First-principles data

[HSE06 on r²SCAN geometries] amorphous In-Ga-Zn oxide (In:Ga:Zn = 1:4:1), H atom (neighbours Zn at 1.62 Å (which has 3 O), Ga at 1.68 Å (4 O); nearest O at 2.56 and 2.56 Å) at an O vacancy holding one H (charge +1; as H on metal; the missing O was bonded to 2 Ga and 1 Zn; nearest metals Zn at 1.6 Å, Ga at 1.7 Å, Ga at 3.1 Å, Ga at 3.1 Å and Ga at 3.3 Å) (remark: such values missed their lab check, which had only other elements; a learned potential made the glass): quadrupolar coupling C_Q(²H) = 0.113 MHz, asymmetry parameter of the nuclear quadrupole interaction = 0.02
[r2SCAN] amorphous InGaZnO4 of low density (5.24 g/cm³), H atom (neighbours Zn at 1.57 Å (which has 2 O), In at 2.09 Å (4 O); nearest O at 2.77 and 2.82 Å) at an O vacancy with one H 3.7 Å away (charge -1; as H on metal; the missing O was bonded to 1 In and 2 Zn; the metals nearest to the vacant site are In at 1.7 Å, Zn at 1.8 Å, Zn at 1.9 Å, Zn at 2.5 Å and Zn at 3.2 Å) (remark: such values missed their lab check, which had only other elements; a learned potential made the glass; metals trap two of the electrons, and in HSE06 such forms are almost never as stable as charge +1): quadrupolar coupling C_Q(²H) = 0.065 MHz, asymmetry parameter of the nuclear quadrupole interaction = 0.26
[HSE06 on r²SCAN geometries] amorphous indium gallium oxide with an atomic In:Ga ratio of 2:1, H atom (of a hydroxyl; nearest O at 0.984 and 1.98 Å; its O has Ga at 1.93 Å (which has 5 O), In at 2.34 Å (6 O), In at 2.40 Å (5 O)) at interstitial H (charge -1; as a hydroxyl; nearest metals Ga at 2.4 Å, In at 2.5 Å, In at 2.7 Å, In at 2.9 Å and In at 3.0 Å) (remark: such values missed their lab check, which had only other elements; a learned potential made the glass; the structure isn't a minimum in HSE06; it may ionize in a larger cell; metals trap two of the electrons, and in HSE06 such forms are almost never as stable as charge +1): quadrupolar coupling C_Q(²H) = 0.239 MHz, asymmetry parameter of the nuclear quadrupole interaction = 0.04
[HSE06 on r²SCAN geometries] amorphous indium zinc oxide with an atomic In:Zn ratio of 1:1, H atom (neighbours Zn at 1.62 Å (which has 3 O), In at 2.12 Å (5 O), Zn at 2.21 Å (4 O); nearest O at 2.63 and 2.70 Å) at an O vacancy holding two H (charge 0; as two H on metals; the missing O was bonded to 2 In and 2 Zn; nearest metals Zn at 2.0 Å, In at 2.1 Å, Zn at 2.5 Å, In at 2.7 Å and In at 3.4 Å) (remark: such values missed their lab check, which had only other elements; a learned potential made the glass; the structure isn't a minimum in HSE06): quadrupolar coupling C_Q(²H) = 0.057 MHz, asymmetry parameter of the nuclear quadrupole interaction = 0.12
[r2SCAN] amorphous gallium zinc oxide with an atomic Ga:Zn ratio of 2:1, H atom (neighbours Ga at 1.55 Å (which has 3 O); nearest O at 2.48 and 2.62 Å) at an O vacancy holding two H (charge 0; as two H on metals; the missing O was bonded to 2 Ga and 1 Zn; nearest metals Ga at 1.7 Å, Ga at 1.9 Å, Zn at 2.0 Å, Zn at 3.0 Å and Ga at 3.1 Å) (remark: such values missed their lab check, which had only other elements; a learned potential made the glass): quadrupolar coupling C_Q(²H) = 0.076 MHz, asymmetry parameter of the nuclear quadrupole interaction = 0.18
[HSE06 on r²SCAN geometries] In-Ga-Zn oxide (amorphous, 3:2:1 metal atomic ratio), H atom (neighbours Zn at 1.66 Å (which has 3 O), Ga at 1.74 Å (4 O); nearest O at 2.50 and 2.58 Å) at an O vacancy holding one H (charge -1; as H on metal; the missing O was bonded to 1 In, 1 Ga and 1 Zn; nearest metals In at 1.9 Å, Ga at 2.0 Å, Zn at 2.4 Å, In at 2.5 Å and Ga at 3.0 Å) (remark: such values missed their lab check, which had only other elements; a learned potential made the glass; it may ionize in a larger cell; metals trap two of the electrons, and in HSE06 such forms are almost never as stable as charge +1; includes a lasting rearrangement of the glass): quadrupolar coupling C_Q(²H) = 0.053 MHz, asymmetry parameter of the nuclear quadrupole interaction = 0.58
[LAK on r²SCAN geometries] In-Ga-Zn oxide (amorphous, 3:1:1 metal atomic ratio), H atom (neighbours In at 1.92 Å (which has 5 O), In at 2.01 Å (5 O); nearest O at 2.64 and 2.66 Å) at an O vacancy holding one H (charge +1; as H on metal; the missing O was bonded to 3 In and 1 Zn; nearest metals In at 2.1 Å, In at 2.2 Å, Zn at 2.6 Å, In at 2.7 Å and Zn at 2.9 Å) (remark: such values missed their lab check, which had only other elements; a learned potential made the glass; the sign means little, as η is near 1): quadrupolar coupling C_Q(²H) = 0.031 MHz, asymmetry parameter of the nuclear quadrupole interaction = 0.91
[r2SCAN] In-Ga-Zn oxide (amorphous, 1:3:6 metal atomic ratio), H atom (of a hydroxyl; nearest O at 0.976 and 1.76 Å; its O has Zn at 1.95 Å (which has 3 O), Zn at 2.00 Å (4 O), Zn at 2.22 Å (5 O)) at interstitial H (charge -1; as a hydroxyl; nearest metals Zn at 2.4 Å, Ga at 2.4 Å, Zn at 2.5 Å, Zn at 2.6 Å and Ga at 2.6 Å) (remark: such values missed their lab check, which had only other elements; a learned potential made the glass; metals trap two of the electrons, and in HSE06 such forms are almost never as stable as charge +1; includes a lasting rearrangement of the glass): quadrupolar coupling C_Q(²H) = 0.251 MHz, asymmetry parameter of the nuclear quadrupole interaction = 0.02
[HSE06 on r²SCAN geometries] In-Ga-Zn oxide (amorphous, 2:1:3 metal atomic ratio), H atom (of a hydroxyl; nearest O at 0.976 and 1.81 Å; its O has Zn at 1.93 Å (which has 4 O), Zn at 2.08 Å (5 O), Zn at 2.14 Å (5 O)) at interstitial H (charge -1; as a hydroxyl; nearest metals Zn at 2.3 Å, Zn at 2.4 Å, Zn at 2.5 Å, Zn at 2.6 Å and In at 2.8 Å) (remark: such values missed their lab check, which had only other elements; a learned potential made the glass; metals trap two of the electrons, and in HSE06 such forms are almost never as stable as charge +1; includes a lasting rearrangement of the glass): quadrupolar coupling C_Q(²H) = 0.258 MHz, asymmetry parameter of the nuclear quadrupole interaction = 0.06
[LAK on r²SCAN geometries] In-Ga-Zn oxide (amorphous, 1:2:1 metal atomic ratio), H atom (of a hydroxyl; nearest O at 1.001 and 1.65 Å; its O has Ga at 1.89 Å (which has 5 O), Ga at 2.05 Å (5 O)) at interstitial H (charge +1; as a hydroxyl; nearest metals Ga at 2.4 Å, Ga at 2.4 Å, Zn at 2.6 Å, Zn at 2.7 Å and In at 2.8 Å) (remark: such values missed their lab check, which had only other elements; a learned potential made the glass): quadrupolar coupling C_Q(²H) = 0.184 MHz, asymmetry parameter of the nuclear quadrupole interaction = 0.10
[HSE06 on r²SCAN geometries] amorphous indium gallium oxide with an atomic In:Ga ratio of 1:1, H atom (of a hydroxyl; nearest O at 0.977 and 1.90 Å; its O has Ga at 1.92 Å (which has 4 O), Ga at 1.98 Å (4 O)) at interstitial H (charge +1; as a hydroxyl; nearest metals Ga at 2.4 Å, Ga at 2.5 Å, Ga at 2.5 Å, Ga at 2.6 Å and In at 3.2 Å) (remark: such values missed their lab check, which had only other elements; a learned potential made the glass): quadrupolar coupling C_Q(²H) = 0.257 MHz, asymmetry parameter of the nuclear quadrupole interaction = 0.07
[HSE06 on r²SCAN geometries] amorphous indium gallium oxide with an atomic In:Ga ratio of 1:5, H atom (neighbours Ga at 1.67 Å (which has 3 O), Ga at 1.75 Å (3 O); nearest O at 2.66 and 2.69 Å) at an O vacancy holding one H (charge +1; as H on metal; the missing O was bonded to 3 Ga; nearest metals Ga at 1.9 Å, Ga at 2.2 Å, Ga at 2.5 Å, Ga at 3.4 Å and Ga at 3.4 Å) (remark: such values missed their lab check, which had only other elements; a learned potential made the glass; includes a lasting rearrangement of the glass): quadrupolar coupling C_Q(²H) = 0.086 MHz, asymmetry parameter of the nuclear quadrupole interaction = 0.19
[LAK on r²SCAN geometries] In-Ga-Zn oxide (amorphous, 3:1:2 metal atomic ratio), H atom (neighbours Zn at 1.85 Å (which has 3 O), Zn at 1.88 Å (3 O), In at 2.04 Å (5 O); nearest O at 2.93 and 2.98 Å) at an O vacancy holding one H (charge +1; as H on metal; the missing O was bonded to 1 In and 2 Zn; nearest metals Zn at 1.9 Å, Zn at 2.0 Å, In at 2.1 Å, In at 3.3 Å and Ga at 3.4 Å) (remark: such values missed their lab check, which had only other elements; a learned potential made the glass): quadrupolar coupling C_Q(²H) = -0.031 MHz, asymmetry parameter of the nuclear quadrupole interaction = 0.53
[r2SCAN] a-Ga2O3, H atom (neighbours Ga at 1.63 Å (which has 3 O), Ga at 1.83 Å (4 O); nearest O at 2.41 and 2.46 Å) at interstitial H (charge -1; as H on metal; nearest metals Ga at 1.6 Å, Ga at 1.8 Å, Ga at 3.3 Å, Ga at 3.3 Å and Ga at 3.4 Å) (remark: such values missed their lab check, which had only other elements; a learned potential made the glass; usually not the lowest form at this charge): quadrupolar coupling C_Q(²H) = 0.080 MHz, asymmetry parameter of the nuclear quadrupole interaction = 0.20
[r2SCAN] amorphous indium gallium oxide with an atomic In:Ga ratio of 1:2, H atom (of a hydroxyl; nearest O at 0.970 and 2.18 Å; its O has Ga at 1.96 Å (which has 4 O), Ga at 2.23 Å (5 O), In at 2.38 Å (6 O)) at an O vacancy holding two H (charge +2; as one H on metal and a hydroxyl; the missing O was bonded to 3 Ga; nearest metals Ga at 1.8 Å, Ga at 2.3 Å, Ga at 2.7 Å, Ga at 3.0 Å and Ga at 3.0 Å) (remark: such values missed their lab check, which had only other elements; a learned potential made the glass): quadrupolar coupling C_Q(²H) = 0.283 MHz, asymmetry parameter of the nuclear quadrupole interaction = 0.05
[LAK on r²SCAN geometries] In-Ga-Zn oxide (amorphous, 4:1:1 metal atomic ratio), H atom (neighbours Ga at 1.69 Å (which has 3 O), In at 2.08 Å (5 O); nearest O at 2.53 and 2.65 Å) at an O vacancy holding one H (charge +1; as H on metal; the missing O was bonded to 2 In, 1 Ga and 1 Zn; nearest metals Ga at 1.6 Å, Zn at 2.1 Å, In at 2.4 Å, In at 2.5 Å and Ga at 3.2 Å) (remark: such values missed their lab check, which had only other elements; a learned potential made the glass): quadrupolar coupling C_Q(²H) = 0.043 MHz, asymmetry parameter of the nuclear quadrupole interaction = 0.67
[LAK on r²SCAN geometries] amorphous In-Ga-Zn oxide (In:Ga:Zn = 5:1:6), H atom (of a hydroxyl; nearest O at 0.974 and 2.02 Å; its O has In at 2.23 Å (which has 6 O), In at 2.30 Å (6 O), In at 2.48 Å (6 O)) at interstitial H (charge +1; as a hydroxyl; nearest metals In at 2.6 Å, Zn at 2.7 Å, In at 2.8 Å, In at 2.8 Å and Ga at 2.9 Å) (remark: such values missed their lab check, which had only other elements; a learned potential made the glass): quadrupolar coupling C_Q(²H) = 0.272 MHz, asymmetry parameter of the nuclear quadrupole interaction = 0.02
[r2SCAN] amorphous indium zinc oxide with an atomic In:Zn ratio of 1:3, H atom (neighbours Zn at 1.67 Å (which has 3 O), Zn at 1.74 Å (4 O); nearest O at 2.51 and 2.56 Å) at an O vacancy with one H 2.2 Å away (charge -1; as H on metal; the missing O was bonded to 1 In and 3 Zn; the metals nearest to the vacant site are Zn at 1.6 Å, In at 1.9 Å, Zn at 2.1 Å, Zn at 2.2 Å and Zn at 3.2 Å) (remark: such values missed their lab check, which had only other elements; a learned potential made the glass; the structure isn't a minimum in HSE06; it may ionize in a larger cell; metals trap two of the electrons, and in HSE06 such forms are almost never as stable as charge +1): quadrupolar coupling C_Q(²H) = 0.048 MHz, asymmetry parameter of the nuclear quadrupole interaction = 0.53
[HSE06 on r²SCAN geometries] amorphous Ga-Zn oxide (Ga:Zn = 1:2), H atom (of a hydroxyl; nearest O at 0.990 and 1.73 Å; its O has Zn at 1.96 Å (which has 4 O), Zn at 2.02 Å (4 O), Zn at 2.27 Å (4 O)) at interstitial H (charge +1; as a hydroxyl; nearest metals Zn at 2.3 Å, Zn at 2.5 Å, Ga at 2.6 Å, Zn at 2.8 Å and Ga at 2.9 Å) (remark: such values missed their lab check, which had only other elements; a learned potential made the glass; includes a lasting rearrangement of the glass): quadrupolar coupling C_Q(²H) = 0.221 MHz, asymmetry parameter of the nuclear quadrupole interaction = 0.01
[r2SCAN] In-Ga-Zn oxide (amorphous, 1:1:2 metal atomic ratio), H atom (of a hydroxyl; nearest O at 0.985 and 1.80 Å; its O has Zn at 1.94 Å (which has 4 O), Zn at 2.07 Å (4 O), In at 2.30 Å (6 O)) at an O vacancy holding two H (charge +2; as one H on metal and a hydroxyl; the missing O was bonded to 2 In and 2 Zn; nearest metals Zn at 1.9 Å, In at 2.2 Å, In at 2.5 Å, Zn at 2.6 Å and Ga at 3.3 Å) (remark: such values missed their lab check, which had only other elements; a learned potential made the glass): quadrupolar coupling C_Q(²H) = 0.237 MHz, asymmetry parameter of the nuclear quadrupole interaction = 0.05